Within HSE06 hybrid DFT, the hydrogen interstitial in 4H-SiC [P63mc, No. 186] (4H polytype, charge 0, spin 1/2, about C3v symmetry, nucleus: Si with 4 C at 1.88 to 1.89 Å, 3.95 Å from the atom with the most spin, mean of 3 alike) (remark: this charge is never the stable one; the isotropic part lacks core polarization) is found to have a ²⁹Si HFC A_xx (principal value of smallest magnitude) of -25.8 MHz, an intermediate-magnitude principal value of the ²⁹Si hyperfine tensor of -26.0 MHz and a silicon-29 hyperfine interaction along the principal axis of strongest coupling of -36.2 MHz.